Task: estimate the r2SCAN result for Fe2TeSeS2 (Pm) (at 4 GPa).
Answer: DOS near E_F (about ±0.2 eV) 0.100 states/eV per atom

Task: estimate the BEEF-vdW result for TiWNiAl5 (P2, No. 3) (uniaxially strained by -1.5% along [010]).
Answer: DOS near E_F (about ±0.2 eV) 0.601 states/eV per atom, energy difference ΔE with respect to the unstrained lattice 3.085 meV atom⁻¹ and uniaxial stress (+ tensile, − compressive) -4.495 GPa

Q: What does LDA give for CuSb (P21/m, No. 11) (at 2 gigapascals)?
A: The DOS near E_F (about ±0.2 eV) is 0.409 states/eV per atom and the Fermi velocity averaged over the Fermi surface is 9.608 10⁵ m/s.

Task: estimate the LDA result for SrIr3Ga2 (P6/mmm) (+3.38% shear strain between [1-100] and [11-20]) (remark: doubtful).
Answer: DOS near E_F (about ±0.2 eV) 0.548 states/eV per atom

Task: estimate the PBEsol result for TiCr5Ga2 (P-4m2, No. 115) (+3% strain along [100], no Poisson relaxation).
Answer: DOS near E_F (about ±0.2 eV) 0.795 states/eV per atom, energy difference ΔE with respect to the unstrained lattice 11.53 meV atom⁻¹ and uniaxial stress (+ tensile, − compressive) 9.978 GPa

Task: estimate the HSE06 result for Ta5Ru (Cmmm, No. 65).
Answer: DOS near E_F (about ±0.2 eV) 0.620 states/eV per atom

Q: What does MS-PBEl give for TiTaSTe3 (P3m1, No. 156)?
A: The DOS near E_F (about ±0.2 eV) is 0.607 states/eV per atom.

Task: estimate the HSE06 result for Ti3VB4 (Cm, No. 8) (uniaxially strained by +1.5% along [100]).
Answer: DOS near E_F (about ±0.2 eV) 0.302 states/eV per atom

Q: What does OFR2 give for HfCo4Al5 (P4/mmm, No. 123)?
A: The DOS near E_F (about ±0.2 eV) is 0.402 states/eV per atom.

Q: What does r2SCAN give for InCuGaF6 (P312, No. 149) (remark: doubtful: a missing or small moment may come from starting with too little spin, or none)?
A: The DOS near E_F (about ±0.2 eV) is 0.383 states/eV per atom.

Task: estimate the rev-vdW-DF2 result for InTa3Bi5 (P6/mmm, No. 191).
Answer: DOS near E_F (about ±0.2 eV) 0.539 states/eV per atom

Task: estimate the r2SCAN result for TaNi7 (Fm-3m, No. 225).
Answer: DOS near E_F (about ±0.2 eV) 0.860 states/eV per atom, spin polarisation of the electronic states near the Fermi level -75.38 % and highest spin magnetic moment among all atomic sites 0.970 μ_B